| Crystal | Functional | Height of Nb relative to the top atomic plane of the clean surface [Å] | Nb offset from the lattice site [Å] | Nb–Al NN distance [Å] | net charge on niobium (Bader partitioning) [e] | max. host atom displacement [Å] |
|---|---|---|---|---|---|---|
| Al₃Ti(110) slab with one Nb atom substituted at the Ti site 4.0 Å below its Al-terminated surface | rev-vdW-DF2 | -4.03 | 0.00 | 2.71 | -0.40 | 0.01 |